r2SCAN+rVV10 run on C6H8AuN3 (No. 12) finished: average atomic basin volume of gold from Bader analysis = 26.1 Å3, average atomic basin volume of carbon from Bader analysis = 9.7 Å3, average atomic basin volume of nitrogen from Bader analysis = 15.2 Å3, average atomic basin volume of hydrogen from Bader analysis = 6.3 Å3
HSE06 run on NaCr2Cl6 (No. 12) finished: calculated minimum direct band gap = 0.56 eV
r2SCAN run on Sr2InGa4Al3 (No. 115) finished: imaginary dielectric function ε_2 (interband only) at 3 eV = 22, imaginary dielectric function ε_2 (interband only) at 5 eV = 4.3
r2SCAN run on Sc3Hf2In3 (No. 71) finished: 5p-projected electron count per In site in the occupied bands = 2.5, E_F-referenced center of mass of the occupied In 5p partial DOS = -2.43 eV
r2SCAN run on CaYAuGa (No. 99) finished: imaginary dielectric function ε_2 (interband only) at 3 eV = 8.9, imaginary dielectric function ε_2 (interband only) at 5 eV = 4.7
r2SCAN+rVV10 run on CsAuThSe3 (No. 63) finished: EFG V_zz (Cs) = 4.98 ×10²¹ V/m², cesium electric field gradient (EFG) asymmetry parameter = 0.52, Cs quadrupolar coupling constant C_Q (absolute value) = 0.413 MHz, position of the highest-frequency peak in the cesium NQR spectrum = 0.086 MHz, EFG V_zz (Th) = 12.0 ×10²¹ V/m², thorium electric field gradient (EFG) asymmetry parameter = 0.26
r2SCAN+rVV10 shifted to the HSE06 gap run on PbCd3Cl8 (No. 166) finished: direct-transition absorption onset at α = 1 × 10⁴ cm⁻¹ = 5.00 eV, calculated E_onset − E_g = 0.97 eV, direct-transition absorption onset at α = 10 × 10⁴ cm⁻¹ = 5.59 eV, coefficient of direct absorption for 589 nm light = 0.00 per μm, photovoltaic efficiency limit of a 0.5 μm film from direct optical transitions = 0.0 %
r2SCAN run on CuMn4InSe8 (F-43m) finished: bulk elastic modulus = 67 GPa
r2SCAN run on CaY3Al2 (Pmma) finished: bulk elastic modulus = 51 GPa
r2SCAN+rVV10 run on AuGeTe2 (No. 25) finished: minimum Ge–Te interatomic distance = 2.80 Å, minimum Au–Te interatomic distance = 2.89 Å
r2SCAN run on YTaGe (No. 129) finished: net magnetization = 0.12 T, spin polarization P at the Fermi energy = 31 %
r2SCAN run on YRh4ZnIn2 (No. 123) finished: average atomic basin volume of yttrium from Bader analysis = 12.9 Å3, average atomic basin volume of rhodium from Bader analysis = 18.7 Å3, average atomic basin volume of zinc from Bader analysis = 11.9 Å3, average atomic basin volume of indium from Bader analysis = 15.7 Å3